Within PBEsol, TiMoSi2 (Pmm2) is found to have an E_form of -0.47 eV per atom.
Cu2Te2S (#12) was studied in r2SCAN, where its E_form equals -0.05 eV per atom.
Within TM, ScAlF6 (#225) is found to have an E_form of -3.82 eV per atom.
Zr4NiCu (#123) was studied in LDA (remark: doubtful: it includes the strain energy of another functional's geometry), where its E_form equals -0.19 eV per atom.
Within MACE-MPA-0 (machine-learned potential), NaLa2AgTe4 (#10) is found to have an E_form of -1.19 eV per atom.
Within PBEsol+SOC, CuNbGe (#139) (remark: doubtful: it includes the strain energy of another functional's geometry) is found to have an E_form of -0.35 eV per atom.
ordered Zr0.5Ti0.5Ni3 (#65) was studied in LDA, where its E_form equals -0.44 eV per atom.
NaMoCl6 (#148) was studied in LDA (remark: doubtful: it includes the strain energy of another functional's geometry), where its E_form equals -1.23 eV per atom.
TaZrC2 (#59) was studied in r2SCAN, where its E_form equals -0.93 eV per atom.
LaTlOSe2 (#39) was studied in HSE06, where its E_form equals -1.73 eV per atom.
Mg3Sc4Zr (#123) was studied in r2SCAN, where its E_form equals -0.04 eV per atom.
Within PET-OMat-S (machine-learned potential), MgPb2S3 (#71) is found to have an E_form of -0.78 eV per atom.